C at the asymmetric 82° grain boundary (-1 3 -2)/(-1 0 1) in C54 TiSi2, lowest arrangement found, 4.97 solute atoms per nm², with a the shortest axis and c the longest by LAK + Landauer transport (remark: the same calculation in r2SCAN missed its lab check on pure metals' clean boundaries) -> RA_doped − RA_clean 0.55 fΩ m², RA 2.52 fΩ m², average reflection probability R for electrons incident from the (-1 3 -2) grain 61.3 %, average reflection probability R for electrons incident from the (-1 0 1) grain 62.2 %, Landauer–Büttiker conductance per unit area 0.2450 ×10¹⁵ S/m²
single Co atom on free-standing ML 1H-MoTe2 with one empty Te column by r²SCAN+rVV10 (remark: not checked against measurements; assumes that the spin changes freely; leaving the opening costs more) -> trans-sheet penetration energy barrier measured from the as-landed position 0.47 eV
a-In-Zn-O (cation ratio In:Zn = 1:2), O atom (bonded to 2 In and 2 Zn at 1.95 to 2.60 Å), defect-free, quenched sample 1 by HSE06 on r²SCAN geometries (remark: such values missed their lab check; a learned potential made the glass) -> nuclear quadrupole coupling constant C_Q of ¹⁷O -1.83 MHz
Ru(0001), with a quarter layer of O in hcp hollows (2×2), S atom (bonded to H and C, and to Ru of the surface; donating an H bond to O) of intact adsorbed HexSH, coverage 0.99 per nm² by r²SCAN on r²SCAN+rVV10 geometries -> ground-state q_Bader(S) 0.01 e, final-state Bader charge of S, including the core-hole charge -0.13 e, ΔN_Bader of the adsorbate (core-hole state minus ground state, overestimates charge transfer) 0.60
InGaZnO4 (amorphous, low density, 5.24 g/cm³), mean spectrum of 8 random O atoms, defect-free, quenched sample 3, 1 eV broadening, energy scale calibrated to ZnO's measured peak by r²SCAN with a full core hole (remark: such values missed their lab check; a learned potential made the glass) -> X-ray absorption onset E_onset at the O K edge (0.25 Mb criterion) 532.01 eV, centre of gravity of the oxygen K-edge X-ray absorption spectrum over 528–548 eV 538.48 eV, O K-edge NEXAFS peak position (1st of 2) 533.9 eV, E_peak (O K-edge XAS, 2nd of 2 peaks) 536.1 eV
cleavage of hydrogen from surface-bound CH3CH2C, with CH3CHC and H both staying adsorbed, on Al3Ta(110) terminated by aluminum by rev-vdW-DF2 (remark: this method missed its lab check) -> activation energy from the adsorbed reactant 1.08 eV
hexagonal La2O3 (P-3m1), Al_{La}–F_{O} center, in its lowest form at each charge by r²SCAN (remark: not checked against measurements) -> Ω_rel at q = 0 -2.7 Å3
gaseous TiF, name: titanium monofluoride by ωB97M-V//ωB97X-D3(BJ) -> Ti 4s component of the MO hosting the attached electron after geometry relaxation of the anion 80 %, fraction of the relaxed anion's excess-electron orbital outside the occupied free-atom shells 16 %, RMS radius of the excess-electron orbital in the relaxed anion 2.6 Å